First-principles data

r²SCAN+rVV10 gives Au₃Te₆Se₄ in P1̄ a magnetic moment of 0.00 μB/atom. r²SCANh gives Mg₁₆Ga₇AlP₈N₃₂ in Cm a magnetic moment of 0.00 μB/atom. r²SCAN gives BaPd₅Si₁₂ in C2/m a magnetic moment of 0.00 μB/atom. r²SCAN gives MgZr₆N in P1̄ a magnetic moment of 0.00 μB/atom. LDA gives ThRhSn in P6̄2m a magnetic moment of 0.00 μB/atom. r²SCAN gives ReAlGe in I4mm a magnetic moment of 0.00 μB/atom. r²SCAN predicts that FePt₅ in Cmmm has a magnetic moment of 0.87 μB/atom. r²SCAN predicts that Y₃AgS in Pnma has a magnetic moment of 0.00 μB/atom. r²SCAN predicts that Sr₄Sn₃O₁₀ in Pbca has a magnetic moment of 0.00 μB/atom. r²SCAN predicts that TiNbC₂ in C2/m has a magnetic moment of 0.00 μB/atom. r²SCAN+rVV10 predicts that Sr2Hf7O16 in R-3 has a magnetic moment of 0.00 μB/atom. r²SCAN predicts that Sc₇NbMo₁₂O₄₈ in P1 (remark: the magnetic order is undecided) has a magnetic moment of 0.03 μB/atom.